DFT results

Compound & Symmetry & Case & Method & Result & experiment \\
\hline
Ga$_2$Ni$_3$As & Pnma & - & DFT-PBEsol & mass per unit volume 8.23 g/cm3; energy above the lowest-energy combination of other phases 32 meV per atom; electronic DOS g(E$_F$) 0.33 per eV per atom & - \\
Sn$_2$CuCa$_2$As & R3m & - & DFT (r2SCAN) & calculated band gap 0.12 eV & - \\
Zn$_5$Ni$_8$Ti$_3$ & Pm-3m & (2 1 1) facet, no spin & DFT-PBEsol & surface energy γ 2.16 J m-2 & - \\
Sn$_2$VO$_6$B & P-1 & - & r2SCAN+rVV10 & mass per unit volume 5.55 g/cm3; energy above the lowest-energy combination of other phases 41 meV per atom; cohesive energy 5.71 eV per atom & - \\
Au2Ir2Te5 & C2/m & - & r2SCAN+rVV10 & enthalpy of formation -0.16 eV per atom & - \\
Bi2Sb2TeSe5 & P21/m & scheme: MBD-FI, parts: layers & HSE06+TS (on r2SCAN+rVV10's structures) & E$_{exf}$ (HSE06+TS) 12.8 meV/Å² & - \\
Ca$_3$O$_2$ & Cmcm & - & DFT (r2SCAN) & mass per unit volume 2.50 g/cm3; energy above the lowest-energy combination of other phases 34 meV per atom; cohesive energy 4.93 eV per atom; electronic DOS g(E$_F$) 0.23 per eV per atom & - \\
Mo$_2$SiO$_6$ & P2$_1$ & - & DFT (r2SCAN) & atomic volume 11.9 Å3/atom & - \\
ZrPdF$_8$ & Pc & - & r2SCAN+rVV10 & mass per unit volume 4.76 g/cm3; cohesive energy 4.43 eV per atom & - \\
chalcopyrite cadmium silicon arsenide & I-42d & - & hybrid DFT (HSE06) & calculated band gap 1.43 eV & band gap 1.55 eV (chalcopyrite) \\
Cu$_2$SrO$_2$ & I4$_1$/amd & - & r2SCANh & enthalpy of formation -1.55 eV per atom & - \\
ScAlSiO5 & P-1 & - & DFT (r2SCAN) & mass per unit volume 3.63 g/cm3; energy above the lowest-energy combination of other phases 55 meV per atom; cohesive energy 6.66 eV per atom & - \\
cobalt monosilicide (CoSi) & P2$_1$/c & (0 0 1) facet, no spin & DFT (r2SCAN) & surface energy γ 1.97 J m-2 & - \\
ZnCdTe$_2$ & I-42d & - & hybrid DFT (HSE06) & calculated band gap 1.88 eV & - \\
Mo$_3$FeS$_8$ & Pm & - & DFT (r2SCAN) & mass per unit volume 4.44 g/cm3; energy above the lowest-energy combination of other phases 49 meV per atom; cohesive energy 4.58 eV per atom; electronic DOS g(E$_F$) 0.10 per eV per atom & - \\
Co3Pd5O8 & R-3m & - & DFT (r2SCAN) & net magnetic moment μ 0.00 μB per atom & - \\